NbSSe in No. 164, ordering with P$\bar{3}$m1 symmetry, 15% of pairs unlike by PET-OMat-S (machine-learned potential) (remark: doubtful: it includes the strain energy of another functional's geometry) → ΔE relative to the P$\bar{6}$m2 ordered structure (30% unlike pairs) 1.543 meV atom⁻¹
NbSTe in P3m1, P3m1 order with 20% unlike pairs by rev-vdW-DF2 (remark: doubtful: it includes the strain energy of another functional's geometry) → ΔE relative to the P$\bar{6}$m2 ordered structure (30% unlike pairs) -15.57 meV atom⁻¹